Calculated properties

With r²SCAN+SOC, we obtain for a (010)-oriented Sn2Au2Sr surface (P2_1/m) (6.9 Å film) an electronic DOS in a window of about ±0.2 eV centered on the Fermi energy of 0.507 states/eV per atom. Calculations on a (11-20)-oriented NiRhSi4 surface (R-3m) (3.9 Å film) with r²SCAN yield an electronic DOS in a window of about ±0.2 eV centered on the Fermi energy of 0.402 states/eV per atom. Calculations on a (101)-oriented Cu4Pd5 surface (I4/mmm) (10.1 Å film) with HSE03 yield an electronic DOS in a window of about ±0.2 eV centered on the Fermi energy of 0.454 states/eV per atom. Calculations on ZrW4Mo5 (P4/mmm) with r²SCAN+SOC yield an electronic DOS in a window of about ±0.2 eV centered on the Fermi energy of 0.502 states/eV per atom. With HSE, we obtain for a (110)-oriented Hf3Mg5 surface (P4/mmm) (4.4 Å film) an electronic DOS in a window of about ±0.2 eV centered on the Fermi energy of 0.609 states/eV per atom. Calculations on a (001)-oriented CrW2 surface (Cmcm) (8.7 Å film) with LDA yield an electronic DOS in a window of about ±0.2 eV centered on the Fermi energy of 0.972 states/eV per atom. Calculations on Pt3Pd2 (I4/mmm) with rev-vdW-DF2 yield an electronic DOS in a window of about ±0.2 eV centered on the Fermi energy of 1.897 states/eV per atom. With r²SCAN, we obtain for a film with its surfaces parallel to the (0001) planes of In3Au2 (about 13 Å thick, with Pd for the outermost In) an electronic DOS in a window of about ±0.2 eV centered on the Fermi energy of 0.336 states/eV per atom. Calculations on a (101)-oriented PdRh2La2 surface (P4/mbm) (5.1 Å film) with r²SCAN+SOC yield an electronic DOS in a window of about ±0.2 eV centered on the Fermi energy of 0.519 states/eV per atom. With BEEF-vdW, we obtain for AlNi2Nd2 (Immm) an electronic DOS in a window of about ±0.2 eV centered on the Fermi energy of 1.793 states/eV per atom, an electron spin polarization in an energy window around EF of 59.33 % and a maximum atom-resolved spin moment of 3.168 Bohr magnetons. With LDA, we obtain for Ni6Sc2Si (P-3m1) an electronic DOS in a window of about ±0.2 eV centered on the Fermi energy of 0.555 states/eV per atom. With r²SCAN, we obtain for a (001)-oriented PdCrAs surface (Pnma) (11.3 Å film) an electronic DOS in a window of about ±0.2 eV centered on the Fermi energy of 0.437 states/eV per atom, an electron spin polarization in an energy window around EF of 28.00 % and a maximum atom-resolved spin moment of 3.591 Bohr magnetons. Calculations on a (100)-oriented AuZr2Ge2 surface (P4/mbm) (13.6 Å film) with r²SCAN yield an electronic DOS in a window of about ±0.2 eV centered on the Fermi energy of 0.535 states/eV per atom. Calculations on a film with its surfaces parallel to the (311) planes of NiSi2 (about 15 Å thick, with Sn for the outermost Si) with BEEF-vdW yield an electronic DOS in a window of about ±0.2 eV centered on the Fermi energy of 0.202 states/eV per atom. With GGA-PBEsol, we obtain for a (010)-oriented WV9 surface (P2_1/m) (6.3 Å film) an electronic DOS in a window of about ±0.2 eV centered on the Fermi energy of 1.472 states/eV per atom. Calculations on a (110)-oriented Heusler GaRu2V surface (8.4 Å film) with LDA yield an electronic DOS in a window of about ±0.2 eV centered on the Fermi energy of 0.703 states/eV per atom. With GGA-PBEsol, we obtain for a (001)-oriented Zn5Mn2 surface (C2/c) (10.2 Å film) (remark: not the ground state) an electronic DOS in a window of about ±0.2 eV centered on the Fermi energy of 0.588 states/eV per atom, an electron spin polarization in an energy window around EF of -33.91 % and a maximum atom-resolved spin moment of 3.627 Bohr magnetons. With r²SCAN+SOC, we obtain for a (001)-oriented NbTa10 surface (C2/m) (21.3 Å film) an electronic DOS in a window of about ±0.2 eV centered on the Fermi energy of 1.213 states/eV per atom. With HISS, we obtain for a (100)-oriented IrB surface (P4/nmm) (12.8 Å film) an electronic DOS in a window of about ±0.2 eV centered on the Fermi energy of 0.284 states/eV per atom. With GGA-PBEsol, we obtain for TaSi2C3 (I-4m2) an electronic DOS in a window of about ±0.2 eV centered on the Fermi energy of 0.358 states/eV per atom, a shear modulus (VRH average) of 80.59 GPa, a Hill Young's modulus EH of 214.6 GPa, an elastic stiffness constant C11 of 395.3 GPa, an elastic stiffness constant C12 of 78.40 GPa and an elastic stiffness constant C13 of 160.5 GPa. With HSE, we obtain for the (100) surface of In8Al (I4/mmm) (20.3 Å film) an electronic DOS in a window of about ±0.2 eV centered on the Fermi energy of 0.414 states/eV per atom. With r²SCAN, we obtain for a (10-10)-oriented Cu3Ti2Si surface (P6_3/mmc) (4.2 Å film) an electronic DOS in a window of about ±0.2 eV centered on the Fermi energy of 0.740 states/eV per atom and an electron spin polarization in an energy window around EF of 19.77 %. With HSE, we obtain for a (110)-oriented Sc4Y surface (I4/m) (20.7 Å film) an electronic DOS in a window of about ±0.2 eV centered on the Fermi energy of 1.357 states/eV per atom. Calculations on a film with its surfaces parallel to the (11-20) planes of ZnCuPt2Sc4 (about 9 Å thick ({110} on the underlying cubic axes), with Au for the outermost Cu) with WC yield an electronic DOS in a window of about ±0.2 eV centered on the Fermi energy of 0.809 states/eV per atom. With GGA-PBEsol, we obtain for RhIrBaB2 (I-4m2) an electronic DOS in a window of about ±0.2 eV centered on the Fermi energy of 0.247 states/eV per atom, a shear modulus (VRH average) of 60.99 GPa, a Hill Young's modulus EH of 152.9 GPa, an elastic stiffness constant C11 of 265.4 GPa, an elastic stiffness constant C12 of 101.8 GPa and an elastic stiffness constant C13 of 37.62 GPa. Calculations on a (100)-oriented ZnRh2Ta surface (I4/mmm) (8.1 Å film) with r²SCAN yield an electronic DOS in a window of about ±0.2 eV centered on the Fermi energy of 0.719 states/eV per atom. With r²SCAN+SOC, we obtain for Mo2V (I4/mmm) an electronic DOS in a window of about ±0.2 eV centered on the Fermi energy of 0.484 states/eV per atom. Calculations on PdFe4Hf5 (P4/mmm) with SG4 (remark: doubtful) yield an electronic DOS in a window of about ±0.2 eV centered on the Fermi energy of 0.478 states/eV per atom. With r²SCAN, we obtain for a (010)-oriented MoTa3As3P surface (Cm) (6.7 Å film) an electronic DOS in a window of about ±0.2 eV centered on the Fermi energy of 0.571 states/eV per atom. Calculations on a (100)-oriented CuRhSe4 surface (P2/m) (14.4 Å film) with GGA-PBEsol yield an electronic DOS in a window of about ±0.2 eV centered on the Fermi energy of 0.422 states/eV per atom. Calculations on a (110)-oriented Al5CuRh4 surface (P4/mmm) (8.4 Å film) with HISS yield an electronic DOS in a window of about ±0.2 eV centered on the Fermi energy of 0.302 states/eV per atom. With GGA-PBEsol, we obtain for a (110)-oriented Y2MgSe3 surface (I4/mmm) (11.2 Å film) an electronic DOS in a window of about ±0.2 eV centered on the Fermi energy of 0.402 states/eV per atom.